{"formula": "Ir₈Y₈Si₄N", "sg": "P1̄, No. 2", "case": "spin-paired calculation", "xc": "r2SCAN meta-GGA", "volume [Å³ per atom]": 20}
{"formula": "GaCsP", "sg": "Immm, No. 71", "xc": "r²SCAN+rVV10", "volume [Å³ per atom]": 32}